Calculated properties

r2SCAN+rVV10 gives one K atom on free-standing 1H-MoS2 single layer with one column of S (upper and lower) substituted by O (at the site where it adsorbs) a QTAIM charge of K of 0.92 e and a shortest K-O distance of 2.49 Å.